Simulation summary

CsGeP (space group #186); r2SCAN+SOC; spin splitting of the valence band: 24 meV; conduction-band spin splitting: 0.00 meV
NpO12Rb2Ta3 (space group #166); DFT-r2SCAN; principal EFG component Vzz at the Ta site: 29.3 ×10²¹ V/m²; EFG asymmetry (Ta): 0.02; magnitude of the Ta quadrupole coupling constant: 2245 MHz; highest nuclear quadrupole resonance frequency of tantalum: 481 MHz
Au3Mg2SnY3 (space group #38); DFT-r2SCAN; density of states at the Fermi level with spin-orbit coupling: 0.47 per eV per atom
Mg2Pt2Zn3 (space group #12); DFT-r2SCAN; mean net atomic charge of Mg from Bader analysis: 1.59 e; mean net atomic charge of Pt from Bader analysis: -1.83 e; mean net atomic charge of Zn from Bader analysis: 0.16 e